Calculated properties

When an adlayer of chd on Ru(10-11) (1.59 nm² cell, chd: 1,3-cyclohexadiene) is calculated with r2SCAN+rVV10//rev-vdW-DF2 (remark: not checked against measurements), the mean adsorption energy per adsorbate (negative if bound) (1.3 per nm²) is -3.15 eV, the mean adsorption energy per adsorbate (negative if bound) (1.9 per nm²) is -3.07 eV and the mean adsorption energy per adsorbate (negative if bound) (3.8 per nm²) is -2.10 eV.